DFT results

The 21 O atoms (those within 4 Å of the defect) at an O vacancy with one H 3.6 Å away (charge -1; as H on metal; the missing O was bonded to 1 In and 3 Zn; the metals nearest to the vacant site are In at 2.0 Å, Zn at 2.1 Å, In at 2.4 Å, In at 2.6 Å and Zn at 3.1 Å) in amorphous indium-zinc oxide (1:1 In:Zn) was studied in r²SCAN (remark: not checked against measurements; a learned potential made the glass; it may ionize in a larger cell; metals trap two of the electrons, and in HSE06 such forms are almost never as stable as charge +1; without the cell's charged background, about 0.2 eV higher per unit of positive charge), where its average defect-induced change in the initial-state O 1s binding energy of the same atoms equals 0.03 eV.